At the AM05 level, N substituting for O in SrBi2O6 [P-31m] (1 in 18) (remark: doubtful: it includes the strain energy of another functional's geometry) shows a substitution energy of 4.52 eV.
According to PET-OMat-S (machine-learned potential), GeSi3C3Sn [No. 156] has a Hill shear modulus of 80.86 GPa, an E_VRH of 201.0 GPa, a c11 of 221.2 GPa, a c12 of 68.93 GPa, a c13 of 75.98 GPa and a c33 of 300.8 GPa.
At the DFT (PBE) level, a (11-20)-oriented surface of MgScAlO4 [No. 160] (6.5 Å slab) shows an E_vac − E_VBM of 5.76 eV.
At the PBE+D3(BJ) level, a neutral vanadium vacancy in MoVS3Se [No. 156] (24-atom simulation cell) shows a mean outward relaxation of the nearest neighbours around the defect of 0.080 Å and a maximum atomic displacement in the host lattice of 0.110 Å.
According to DFT (PBEsol), a (001)-oriented surface of Cu2MnSn [No. 63] (4.3 Å slab) has a near-Fermi-level density of states (DOS, window half-width ≈ 0.2 eV) of 0.573 states/eV per atom and a maximum spin magnetic moment on a single atom of 3.740 Bohr magnetons.
At the DFT (PBE) level, a neutral O interstitial in magnesia [No. 166] ((111)-oriented, in-plane biaxial strain of -2.4%, supercell size 32 atoms) shows a calculated largest gap near EF of 4.763 eV and a calculated E_gap (HOMO-LUMO) of 4.763 eV. Measurements on undoped MgO (Fm-3m) find a band gap of 7.7 eV (approximate).
At the DFT-LDA level, a neutral Mg interstitial in MgHgSe2 [P3m1] (36-atom cell, from the pure elements) shows an energy of formation of -1.01 eV.
According to DFT (PBE), a (11-20)-oriented surface of InAlO3 [No. 161] (10.3 Å slab) (remark: doubtful: it includes the strain energy of another functional's geometry) has a surface energy σ of 1.24 J m⁻².
According to MACE-MPA-0 (machine-learned potential), O incorporated on the N sublattice in In3NPAs [No. 156] (1 of 4 replaced) has a substitution energy of -3.16 eV.
According to DFT (r2SCAN), the (100) surface of ScAlPAs [Pmn21] (6.1 Å film) has an electron affinity χ of 3.77 eV.
At the HSE06@PBE level, InAlSb2 [R3m] shows a calculated minimum vertical band gap of 1.086 eV.
According to DFT (PBE), Se incorporated on the Cl sublattice in rock-salt caesium chloride [No. 225] (1 of 16 replaced) (remark: doubtful) has a maximum spin magnetic moment on a single atom of 0.494 Bohr magnetons.